Within DFT (PBEsol), Ga2Al2B3As7 in R3m (+1.5% (0001) biaxial strain) is found to have an energy relative to the unstrained cell of 4.757 meV/atom and a mean in-plane stress, positive in tension of 2.655 GPa.
Within GFN1-xTB (tight binding), B5N3As2 in Cm (+1% (001) biaxial strain) is found to have an energy relative to the unstrained cell of 2.829 meV/atom and a mean in-plane stress, positive in tension of 5.163 GPa.
Mg2Hg2SSe3 in R3m (-1.5% uniaxial strain along [1-100]) was studied in DFT (PBEsol), where its energy relative to the unstrained cell equals 0.771 meV/atom and its uniaxial stress, positive in tension equals -0.589 GPa.
NaLaTi2O6 in P4/mmm (+2% biaxial strain in the (100) plane, other dimensions held) was studied in DFT (PBEsol), where its energy relative to the unstrained cell equals 12.15 meV/atom and its mean in-plane stress, positive in tension equals 8.397 GPa.